When trigonal AuPd2Te6 in P-31m (-1.2% biaxial strain in the (0001) plane) is calculated with DFT (r2SCAN) (remark: doubtful), the density of electronic states g(E) within roughly 0.2 eV on either side of the Fermi level is 0.500 states/eV per atom.
We ran TASK on zincblende indium phosphide and found that its directionally averaged hole effective mass (harmonic mean) is 0.214 m_0. In the lab, it shows a hole mass of 0.64 m_e (density-of-states).
We ran DFT (PBEsol) on trigonal Co2BiF9 in P321 and found that its enthalpy of formation is -1.9 eV per atom.
When monoclinic C5H4F2OS2 in C2/c (+0.5% biaxial strain in the (100) plane) is calculated with r2SCAN+rVV10, the energy difference ΔE with respect to the unstrained lattice is 0.081 meV atom⁻¹ and the ⟨σ∥⟩ (tension positive) is 0.164 GPa.